Simulation summary

At the DFT-r2SCAN level, a complex of an Y-on-Al substitution and a Si-on-Al substitution (Y_Al–Si_Al) in alpha-alumina [No. 167] (charge -1, atom: O with 2 Al at 1.73 to 1.74 Å and 1 Y at 2.15 Å, 2.1 Å from the defect) shows a ground-state partial charge on oxygen from Bader analysis of -1.58 e and a shift in the QTAIM atomic charge of O from its value in the defect-free crystal of 0.09 e.
According to r2SCAN on r2SCAN+rVV10 geometries, an O atom (in C9H17N2O3Zr; bonded to O and C; accepting an H bond from O) of the adsorbed product of the step O-Zr(C5H5)(NMe2)2* + O3 → O-Zr(C5H5)(NMe2)(NMeCH2-OOOH)* (earlier: ZrCp(NMe2)3 binds at O-H and loses NMe2 as HNMe2) on α-cristobalite SiO2 (101) with silanol number α_OH = 4.9 nm⁻² (single silanols) (surface concentration Γ = 0.61 nm⁻²) (remark: the product may have lower forms; less sure, as electrons probably drifted into a level that the hole pulls down) has a Q_Bader of O (final state, incl. core-hole charge) of -0.32 e and a Bader electron gain ΔN of the adsorbate in response to core ionization (overestimates the transferred charge) of 0.10.
According to DFT-r2SCAN, a complex of a Sr-on-La substitution and a Si-on-La substitution (Sr_La–Si_La) in hexagonal lanthanum oxide [No. 164] (net charge -2 e) has a Bader charge on a single O atom at 3.3 Å from the defect centre of -1.39 e, a Bader charge on a single O atom at 3.5 Å from the defect centre of -1.55 e, an O Bader charge averaged over 2 atoms located 3.6 Å from the center of the defect of -1.36 e, a Bader charge on a single La atom at 3.8 Å from the defect centre of 2.07 e, an O Bader charge averaged over 2 atoms located 4.1 Å from the center of the defect of -1.38 e and a Bader charge on a single La atom at 4.5 Å from the defect centre of 2.08 e.
According to DFT-r2SCAN, a complex of a Sn-on-Hf substitution and a Lu-on-Hf substitution (Sn_Hf–Lu_Hf) in monoclinic hafnium oxide [No. 14] (net charge -1 e) has an O Bader charge averaged over 2 atoms located 3.1 Å from the center of the defect of -1.33 e, a Bader charge on a single Hf atom at 3.1 Å from the defect centre of 2.65 e, a Bader charge on a single O atom at 3.2 Å from the defect centre of -1.35 e, a Bader charge on a single O atom at 3.6 Å from the defect centre of -1.34 e, a Bader charge on a single O atom at 3.9 Å from the defect centre of -1.37 e and a Bader charge on a single O atom at 4.0 Å from the defect centre of -1.35 e.
According to r2SCAN on r2SCAN+rVV10 geometries, a surface O atom (bonded to 3 Zr, and to Zr of the adsorbate; 0.8 Å below the adsorbate-free surface's top heavy atom) beside intact adsorbed Zr(NMe2)4 on hydroxylated monoclinic ZrO2(-111), with 4.5 bridging OH per nm² (coverage 0.75 per nm²) (remark: a bond of the surface opens) has a Bader effective charge of oxygen in the ground state of -1.36 e and a Q_Bader of O (final state, incl. core-hole charge) of -0.84 e.